First-principles data

Calculations on a surface O atom (bonded to 3 Hf, and to Hf of the adsorbate; 1.2 Å below the adsorbate-free surface's top heavy atom) beside the adsorbed product of the step O-Hf(NEtMe)3* + O → O-Hf(NEtMe)2(NMeCHMe)* + OH (earlier: Hf(NEtMe)4 binds at O-H and loses NEtMe as HNEtMe) on hydroxylated monoclinic HfO2(-111), with 2.3 terminal OH and 2.3 bridging OH per nm² (coverage 0.76 per nm²) with PBEsol ΔSCF on r²SCAN+rVV10 geometries (remark: its lab check passed, but had no case like this; the product may have lower forms) yield an O 1s binding energy (referenced to the vacuum level of the adsorbate-free surface, calibrated to one measured line) of 535.23 eV and an O 1s relative binding energy (substrate line set to zero) of -0.12 eV.